Task: estimate the r2SCAN result for chlorine on the tellurium site (Cl_{Te}) in Sc6IrTe2 (P31m, no. 157) (substituted fraction x = 1/12).
Answer: electronic density of states near the Fermi level (within about 0.4 eV) 0.867 states/eV per atom